crystal	space group	system	method	remark	net spin moment of the cell [μB]	largest spin moment on one atom [μB]
MoSi2-type OsAl2	-	Cd(Al), -1.6% (001) epitaxial strain, dopant fraction 1/32	DFT-PBE	doubtful	0.254	0.005
TaCl2I2	Immm, No. 71	V(I)[0] (site 2 of 2), periodic cell with 30 atoms	rev-vdW-DF2	-	1	0.217
HfSnS4	P-3m1, No. 164	N(S) (next to 3 Hf), 1 in every 16 substituted	PBE0	doubtful	0.500	0.114
2H-MoS2	P63/mmc	Bi substituting for Mo, 1 in 8	DFT (LDA)	doubtful	0.001	0.000